LaSi2TaO8 in I-4, Cl substituting for O (site 2 of 2), 1 in 32; PBEsol; net spin moment of the cell 1 μB; largest spin moment on one atom 0.305 μB
tetragonal zirconium cobalt germanide (ZrCoGe) in No. 129, (100) facet, 13.3 Å thick film; r2SCAN; work function 3.83 eV
Ca3Au2AgIn3 in P-62m, (10-10) surface, 20.5 Å film; WC (remark: doubtful); density of states within about 0.2 eV of the Fermi level 0.463 states/eV per atom
rhombohedral NiLaO3; HSE06 (remark: doubtful: the k-mesh, or the interpolation on it, may be too coarse); density of states within about 0.4 eV of the Fermi level 0.088 states/eV per atom
orthorhombic intermetallic Ta6RhPt5 in No. 71, neutral Va_Ta defect (next to 7 Pt, 1 Rh and 4 Ta), 36-atom supercell; r2SCAN; density of states within about 0.4 eV of the Fermi level 0.615 states/eV per atom
monoclinic hafnium manganese antimonide (Hf5MnSb2) in No. 15, neutral Va_Hf defect (15-fold site), 32-atom supercell; PBEsol; density of states within about 0.4 eV of the Fermi level 0.889 states/eV per atom; spin polarisation near the Fermi level 2.71 %; largest spin moment on one atom 0.804 μB
(100) tetragonal RhLaAsO surface in No. 129, 6.1 Å thick film; AM05 (remark: doubtful: it includes the strain energy of another functional's geometry); surface energy 1.19 J/m2
(100) orthorhombic intermetallic BaAg2InSn surface in No. 44, 9.4 Å thick film; SG4; density of states within about 0.2 eV of the Fermi level 0.366 states/eV per atom